{"formula": "Co1 F4 Mn1", "sg": "Cmm2", "case": "oxygen substituting for fluorine (next to 2 Co and 1 Mn), 1/16 substitution", "xc": "LDA+U", "net spin magnetization integrated over the cell [μB]": 1, "maximum local spin moment [μB]": 4.638}
{"formula": "Co1 Si4 W1", "sg": "P4/mmm", "case": "manganese substituting for cobalt, 1/4 substitution", "xc": "DFT-PBEsol", "D(E) averaged from about 0.4 eV below to about 0.4 eV above E_F [states/eV per atom]": 0.244}
{"formula": "Br2 Hf1 N2 Ti1", "sg": "P21/m", "xc": "DFT (LDA)", "remark": "doubtful", "m_e* [m_e]": 0.43}
{"formula": "zinc-blende InP", "sg": "F-43m", "case": "neutral P vacancy, 32-atom cell, In-rich", "xc": "AM05", "remark": "doubtful: it includes the strain energy of another functional's geometry", "ΔE_f [eV]": 2.4}
{"formula": "Cd2 Se2 Te1 Zn1", "sg": "P3m1", "xc": "MACE-MPA-0 (machine-learned potential)", "atomic volume [Å^3/atom]": 30}
{"formula": "Bi1 K2 O6 Sb1", "sg": "R3", "xc": "HSE06@PBE", "calculated bandgap energy [eV]": 2.8}
{"formula": "Hf5 Zr1", "sg": "P-6m2", "case": "scandium substituting for hafnium (site 2 of 3), 1/20 substitution", "xc": "DFT-r2SCAN", "remark": "doubtful: it includes the strain energy of another functional's geometry", "substitution energy [eV]": -0.1}
{"formula": "Bi1 Sb1 Te3", "sg": "P2/m", "case": "freestanding sheet, 2-layer", "xc": "PBE+D3(BJ)", "ionization potential [eV]": 4.8}
{"formula": "PbGeSi", "sg": "C2", "xc": "MS2", "D(E) averaged from about 0.4 eV below to about 0.4 eV above E_F [states/eV per atom]": 0.293}
{"formula": "C1 N1 Nb1 Zr1(11-20)", "sg": "R3m", "case": "thickness t = 9.6 Å", "xc": "DFT-r2SCAN", "calculated bandgap energy [eV]": 0.0}
{"formula": "2H-WSSe", "sg": "P63mc", "case": "sheet, 2 layers", "xc": "vdW-DF-cx", "remark": "doubtful", "ionization potential [eV]": 4.6}
{"formula": "Pb2 S1 Se1", "sg": "P4/mmm", "xc": "r2SCAN+rVV10", "remark": "doubtful: the cell and its end members may not have kept one structure", "alloy formation enthalpy from the Fm-3m parent compounds PbS and PbSe [meV atom⁻¹]": 13.64}
{"formula": "rocksalt ZnO(110)", "case": "thickness t = 10.7 Å", "experiment": "ZnO (P63mc): work function = 4.6 eV (catalyst support, n-type)", "xc": "PBE+D3(BJ)", "work function φ [eV]": 5.1}
{"formula": "Cd1 O6 Zn5", "sg": "P3m1", "case": "copper substituting for zinc (site 2 of 5), 1/15 substitution", "xc": "DFT-PBE", "net spin magnetization integrated over the cell [μB]": 1.013, "maximum local spin moment [μB]": 0.566}
{"formula": "Nb1 Ta1(100)", "sg": "P21/m", "case": "thickness t = 5.6 Å", "xc": "vdW-DF-C09", "work function φ [eV]": 3.5}
{"formula": "C3 Hf1 Ta2", "sg": "I4/mmm", "case": "phosphorus substituting for carbon (next to 4 Hf and 2 Ta), 1/15 substitution", "xc": "DFT-PBEsol", "D(E) averaged from about 0.4 eV below to about 0.4 eV above E_F [states/eV per atom]": 0.308}